compound  case  method  remark  quadrupole coupling C_Q of ⁶⁷Zn [MHz]  field-gradient asymmetry η
amorphous gallium zinc oxide with an atomic Ga:Zn ratio of 1:5  Zn atom (bonded to 4 O; 3.82 Å from the defect) at interstitial H (charge -1; as a hydroxyl; nearest metals Zn at 2.3 Å, Zn at 2.5 Å, Zn at 2.8 Å, Zn at 3.0 Å and Zn at 3.4 Å)  r²SCAN  such values missed their lab check; a learned potential made the glass; metals trap two of the electrons, and in HSE06 such forms are almost never as stable as charge +1; includes a lasting rearrangement of the glass  -18.6  0.74
amorphous indium zinc oxide with an atomic In:Zn ratio of 1:2  Zn atom (bonded to 4 O at 1.92 to 2.05 Å) (the higher in coupling of 2 such), pristine, quenched model 5  r²SCAN  such values missed their lab check; a learned potential made the glass  42.1  0.54